Simulation summary

| Formula | Case | Method | Remark | Formation energy (against H2O(g), CH4(g) and H2(g)) [eV] |
|---|---|---|---|---|
| COOH on Ru(10-15) in the presence of preadsorbed acac (1.8 ligands/nm²) | 1.69 nm² cell, acac: acetylacetonate | rev-vdW-DF2 | this method missed its lab check on clean surfaces | 0.34 |